{"compound": "Ti2AlN", "space_group": "P6_3/mmc", "system": "silver replacing aluminum", "method": "r2SCAN meta-GGA", "Bader charge of Ag [e]": -1.48, "magnetic moment of Ag [μB]": 0, "relaxation volume [Å³]": 3.3, "shortest Ag-Ti distance [Å]": 2.86, "shortest Ag-Al distance [Å]": 2.94}